Simulation summary

Nb₃MoSi₂Ge₂ [Pmm2] / PBEsol / density of electronic states g(E) within roughly 0.2 eV on either side of the Fermi level: 0.500 states/eV per atom
Sc-Zr-Ga compound ScZrGa [I4mm], with the lattice vectors of ScZrAl / HSE12 / density of electronic states g(E) within roughly 0.2 eV on either side of the Fermi level: 0.465 states/eV per atom / mean carrier speed at the Fermi energy: 4.859 10⁵ m/s
C15 TaCr₂ / r²SCAN / density of electronic states g(E) within roughly 0.2 eV on either side of the Fermi level: 0.856 states/eV per atom
Ba-Zr-Cu compound BaZrCu [P4/nmm] / HISS+SOC / density of electronic states g(E) within roughly 0.2 eV on either side of the Fermi level: 0.885 states/eV per atom
hafnium nitride (Hf₄N) [Cmmm] / r²SCAN / density of electronic states g(E) within roughly 0.2 eV on either side of the Fermi level: 0.386 states/eV per atom
Ir-Cu-Ga-Al compound IrCuGaAl [Cmme] / HSE06 / density of electronic states g(E) within roughly 0.2 eV on either side of the Fermi level: 0.062 states/eV per atom
niobium vanadium boride (NbVB₈) [C2/m], under an applied pressure of 3 GPa / PBEsol / density of electronic states g(E) within roughly 0.2 eV on either side of the Fermi level: 0.302 states/eV per atom
lanthanum cadmium mercury silicide (LaCd₂HgSi) [I4mm] / optB86b-vdW / density of electronic states g(E) within roughly 0.2 eV on either side of the Fermi level: 0.290 states/eV per atom
HfZrCoNi [Amm2], -2% biaxial strain in the (001) plane / r²SCAN / density of electronic states g(E) within roughly 0.2 eV on either side of the Fermi level: 0.737 states/eV per atom / mean carrier speed at the Fermi energy: 3.093 10⁵ m/s / E(ε) − E(0): 7.159 meV/atom / average in-plane stress (tensile positive): -4.012 GPa
Pt-Cu-Al compound Pt₃CuAl₂ [P3m1], (0001) biaxial strain, ε = +1.2% / rMS-RPBEl / density of electronic states g(E) within roughly 0.2 eV on either side of the Fermi level: 0.487 states/eV per atom / E(ε) − E(0): 3.456 meV/atom / average in-plane stress (tensile positive): 3.192 GPa
Ti-Nb-Ru compound TiNbRu₂ [P4/mmm] / PBEsol / density of electronic states g(E) within roughly 0.2 eV on either side of the Fermi level: 1.023 states/eV per atom / mean carrier speed at the Fermi energy: 3.234 10⁵ m/s / Voigt–Reuss–Hill shear modulus: 73.86 GPa / modulus of elasticity (Hill average): 201.3 GPa / elastic stiffness constant C11: 348.2 GPa / elastic stiffness constant C12: 175.6 GPa
LaZn4In [Cmmm] / PBEsol+D3(BJ) / density of electronic states g(E) within roughly 0.2 eV on either side of the Fermi level: 0.347 states/eV per atom
lanthanum platinum arsenide (LaPtAs) [I4₁md], (110) biaxial strain, ε = +3% / r²SCAN / density of electronic states g(E) within roughly 0.2 eV on either side of the Fermi level: 0.415 states/eV per atom / E(ε) − E(0): 20.97 meV/atom / average in-plane stress (tensile positive): 4.635 GPa
Ba-La-Ni compound BaLa₂Ni [R3m] / r²SCAN / density of electronic states g(E) within roughly 0.2 eV on either side of the Fermi level: 1.271 states/eV per atom / mean carrier speed at the Fermi energy: 1.909 10⁵ m/s
tantalum nickel germanide (TaNiGe) [P6₃mc] / HSE06 / density of electronic states g(E) within roughly 0.2 eV on either side of the Fermi level: 0.173 states/eV per atom
yttrium hafnium zirconium nitride (YHfZr₂N) [P4/mmm], with the lattice vectors of ScHfZr₂N / HSEsol+SOC / density of electronic states g(E) within roughly 0.2 eV on either side of the Fermi level: 0.738 states/eV per atom
Ta-Al-Ru compound TaAlRu₄ [F4̄3m] / r²SCAN / density of electronic states g(E) within roughly 0.2 eV on either side of the Fermi level: 1.081 states/eV per atom
zirconium titanium nitride (ZrTi₂N) [Cmmm], with the lattice vectors of ZrTi₂O / OFR2 / density of electronic states g(E) within roughly 0.2 eV on either side of the Fermi level: 0.462 states/eV per atom / mean carrier speed at the Fermi energy: 3.609 10⁵ m/s
Ga₅PSb₄ [R3m], with the lattice vectors of In₅PSb₄ / PBEsol / density of electronic states g(E) within roughly 0.2 eV on either side of the Fermi level: 0.083 states/eV per atom
Co-Al-Cu compound CoAlCu [I4mm] / OFR2 / density of electronic states g(E) within roughly 0.2 eV on either side of the Fermi level: 0.465 states/eV per atom / mean carrier speed at the Fermi energy: 4.010 10⁵ m/s
SnGe [P-6m2], -3% uniaxial strain along [0001] / PBEsol / density of electronic states g(E) within roughly 0.2 eV on either side of the Fermi level: 0.060 states/eV per atom / E(ε) − E(0): 9.705 meV/atom / σ_uniaxial (tensile > 0): -3.539 GPa
Ta-Co compound Ta₂Co [I4/mcm], (001) biaxial strain, ε = -2% / r²SCAN+SOC / density of electronic states g(E) within roughly 0.2 eV on either side of the Fermi level: 0.815 states/eV per atom / E(ε) − E(0): 18.28 meV/atom / average in-plane stress (tensile positive): -9.786 GPa
orthorhombic WP₂, (100) biaxial strain, ε = -1% / HSEsol+SOC / density of electronic states g(E) within roughly 0.2 eV on either side of the Fermi level: 0.144 states/eV per atom / E(ε) − E(0): 4.460 meV/atom / average in-plane stress (tensile positive): -5.057 GPa
barium palladium telluride (BaPdTe) [P6̄m2] / vdW-DF3-opt1 / density of electronic states g(E) within roughly 0.2 eV on either side of the Fermi level: 0.069 states/eV per atom